Calculated properties

According to r²SCAN+rVV10 shifted to the HSE06 gap, Rb2Hg2UBr6 in C2/m has a theoretical absorption threshold measured from the band-gap energy of 0.62 eV, an optical absorption edge at 10 μm⁻¹ (direct transitions only) of 3.24 eV, a direct absorption coefficient at 589 nm of 0.00 per μm and a maximum theoretical PV efficiency for a 0.5-micrometer-thick absorber (direct absorption only) of 4.9 %.

According to r²SCAN+rVV10 shifted to the HSE06 gap, K3Y3TiS8 in R-3m has a theoretical absorption threshold measured from the band-gap energy of 0.10 eV, an optical absorption edge at 10 μm⁻¹ (direct transitions only) of 2.70 eV, a direct absorption coefficient at 589 nm of 0.00 per μm and a maximum theoretical PV efficiency for a 0.5-micrometer-thick absorber (direct absorption only) of 14.8 %.

At the r²SCAN shifted to the HSE06 gap level, ordered GeTe0.2Se0.8 in C2/m shows a theoretical absorption threshold measured from the band-gap energy of 0.22 eV, an optical absorption edge at 10 μm⁻¹ (direct transitions only) of 0.93 eV, a direct absorption coefficient at 589 nm of 130 per μm and a maximum theoretical PV efficiency for a 0.5-micrometer-thick absorber (direct absorption only) of 6.7 %.

At the r²SCAN shifted to the HSE06 gap + SOC level, NaTlGa2Te4 in I422 shows a theoretical absorption threshold measured from the band-gap energy of 0.14 eV, an optical absorption edge at 10 μm⁻¹ (direct transitions only) of 2.08 eV, a direct absorption coefficient at 589 nm of 11 per μm and a maximum theoretical PV efficiency for a 0.5-micrometer-thick absorber (direct absorption only) of 27.6 %.

At the r²SCAN+U shifted to the HSE06 gap level, GaHfMoO6 in P42nm shows a theoretical absorption threshold measured from the band-gap energy of 0.05 eV, an optical absorption edge at 10 μm⁻¹ (direct transitions only) of 3.51 eV, a direct absorption coefficient at 589 nm of 0.00 per μm and a maximum theoretical PV efficiency for a 0.5-micrometer-thick absorber (direct absorption only) of 11.6 %.

According to r²SCAN shifted to the HSE06 gap, BaPaMoO6 in P-31c has a theoretical absorption threshold measured from the band-gap energy of 0.00 eV, an optical absorption edge at 10 μm⁻¹ (direct transitions only) of 3.29 eV, a direct absorption coefficient at 589 nm of 3.6 per μm and a maximum theoretical PV efficiency for a 0.5-micrometer-thick absorber (direct absorption only) of 18.9 %.

According to r²SCAN+rVV10 shifted to the HSE06 gap, Te17Se12 in P1 has a theoretical absorption threshold measured from the band-gap energy of 0.07 eV, an optical absorption edge at 10 μm⁻¹ (direct transitions only) of 1.30 eV, a direct absorption coefficient at 589 nm of 34 per μm and a maximum theoretical PV efficiency for a 0.5-micrometer-thick absorber (direct absorption only) of 29.3 %.

At the r²SCAN+rVV10 shifted to the HSE06 gap level, SnSb4Te7 in P-3m1 shows a theoretical absorption threshold measured from the band-gap energy of 0.14 eV, an optical absorption edge at 10 μm⁻¹ (direct transitions only) of 0.90 eV, a direct absorption coefficient at 589 nm of 120 per μm and a maximum theoretical PV efficiency for a 0.5-micrometer-thick absorber (direct absorption only) of 10.0 %.

At the r²SCAN+U shifted to the HSE06 gap level, Cr3O8 in Pnnm shows a theoretical absorption threshold measured from the band-gap energy of 0.04 eV, an optical absorption edge at 10 μm⁻¹ (direct transitions only) of 2.14 eV, a direct absorption coefficient at 589 nm of 5.7 per μm and a maximum theoretical PV efficiency for a 0.5-micrometer-thick absorber (direct absorption only) of 29.8 %.

According to r²SCAN shifted to the HSE06 gap, Ga2SeS2 in Imm2 has a theoretical absorption threshold measured from the band-gap energy of 0.54 eV, an optical absorption edge at 10 μm⁻¹ (direct transitions only) of 3.94 eV, a direct absorption coefficient at 589 nm of 0.83 per μm and a maximum theoretical PV efficiency for a 0.5-micrometer-thick absorber (direct absorption only) of 15.0 %.

At the r²SCAN shifted to the HSE06 gap level, SrEr2S4 in Pnma (remark: 4f levels left out) shows a theoretical absorption threshold measured from the band-gap energy of 0.81 eV, an optical absorption edge at 10 μm⁻¹ (direct transitions only) of 4.10 eV, a direct absorption coefficient at 589 nm of 0.00 per μm and a maximum theoretical PV efficiency for a 0.5-micrometer-thick absorber (direct absorption only) of 1.7 %.

At the r²SCAN shifted to the HSE06 gap level, RePO5 in C2/c shows a theoretical absorption threshold measured from the band-gap energy of 0.08 eV, an optical absorption edge at 10 μm⁻¹ (direct transitions only) of 1.18 eV and a maximum theoretical PV efficiency for a 0.5-micrometer-thick absorber (direct absorption only) of 30.3 %.

According to r²SCAN+U shifted to the HSE06 gap, double perovskite Ca2FeIrO6 has a theoretical absorption threshold measured from the band-gap energy of 0.12 eV, an optical absorption edge at 10 μm⁻¹ (direct transitions only) of 1.45 eV, a direct absorption coefficient at 589 nm of 32 per μm and a maximum theoretical PV efficiency for a 0.5-micrometer-thick absorber (direct absorption only) of 29.1 %.

According to r²SCAN shifted to the HSE06 gap + SOC, BiInSe in Pnma has a theoretical absorption threshold measured from the band-gap energy of 0.15 eV, an optical absorption edge at 10 μm⁻¹ (direct transitions only) of 1.08 eV, a direct absorption coefficient at 589 nm of 28 per μm and a maximum theoretical PV efficiency for a 0.5-micrometer-thick absorber (direct absorption only) of 16.1 %.

According to r²SCAN+U+rVV10 shifted to the HSE06 gap, Rb2VI4Br2 in C2/m has a theoretical absorption threshold measured from the band-gap energy of 0.05 eV, an optical absorption edge at 10 μm⁻¹ (direct transitions only) of 1.39 eV and a maximum theoretical PV efficiency for a 0.5-micrometer-thick absorber (direct absorption only) of 30.3 %.

According to r²SCAN shifted to the HSE06 gap, CeCuSbH in P3m1 has a theoretical absorption threshold measured from the band-gap energy of 0.28 eV, an optical absorption edge at 10 μm⁻¹ (direct transitions only) of 1.35 eV, a direct absorption coefficient at 589 nm of 40 per μm and a maximum theoretical PV efficiency for a 0.5-micrometer-thick absorber (direct absorption only) of 23.4 %.